Calculated properties

amorphous Ga2O3, Ga atom (neighbours O at 1.85, 1.89 and 1.95 Å; H at 1.67 Å; nearest metal Ga at 2.95 Å; 1.52 Å from the defect) at an O vacancy holding one H (charge 0; as H on metal; the missing O was bonded to 3 Ga; nearest metals Ga at 1.5 Å, Ga at 1.7 Å, Ga at 2.7 Å, Ga at 2.8 Å and Ga at 3.4 Å) by r²SCAN (remark: not checked against measurements; a learned potential made the glass; this method's Ga and In couplings were 30 to 70% too small in two measured radicals; the isotropic part lacks core polarization; this form is never the stable one in HSE06) => isotropic hyperfine coupling a_iso of gallium-69 31.4 MHz, smallest-magnitude principal value of the ⁶⁹Ga hyperfine tensor 3.8 MHz, ⁶⁹Ga hyperfine coupling Ayy (intermediate-magnitude principal value) 9.5 MHz, principal ⁶⁹Ga hyperfine coupling constant of largest magnitude 81.0 MHz
a-InGaZnO₄ (cooling rate 270 K/ps), Ga atom (neighbours O at 1.86, 1.87, 1.88 and 1.89 Å; nearest metal Ga at 3.10 Å; 4.35 Å from the defect) at an O vacancy with one H 3.7 Å away (charge 0; as H on metal; the missing O was bonded to 2 In and 1 Ga; the metals nearest to the vacant site are In at 2.0 Å, Zn at 2.2 Å, Zn at 2.6 Å, Zn at 2.7 Å and Ga at 2.9 Å) by LAK on r²SCAN geometries (remark: not checked against measurements; a learned potential made the glass; it may ionize in a larger cell; the isotropic part lacks core polarization) => isotropic hyperfine coupling a_iso of gallium-69 42.8 MHz, smallest-magnitude principal value of the ⁶⁹Ga hyperfine tensor 41.5 MHz, ⁶⁹Ga hyperfine coupling Ayy (intermediate-magnitude principal value) 41.7 MHz, principal ⁶⁹Ga hyperfine coupling constant of largest magnitude 45.1 MHz